DFT results

| compound | symmetry | case | functional | result |
|---|---|---|---|---|
| InGaAl2O6 | R3, rhombohedral | - | LDA | conduction-band effective mass 0.32 m0 |
| Ga4AlSb5(11-20) surface | R3m, rhombohedral | d_slab = 8.7 Å | PBEsol | average nearest-neighbor distance ⟨dNN⟩ 2.641 Å; z_max − z_min of the slab's atomic positions 7.181 Å; smallest interatomic separation 2.627 Å |